Computed values

Q: What does DFT-r2SCAN give for Fe on Al's site in GaAl3P4 [P-43m] (an ordered alloy)?
A: The minimum Fe–P interatomic distance in charge state 0 is 2.35 Å, the off-centre displacement of the Fe atom at charge 0 is 0.00 Å, the minimum Fe–P interatomic distance in charge state -1 is 2.34 Å and the off-centre displacement of the Fe atom at charge -1 is 0.00 Å.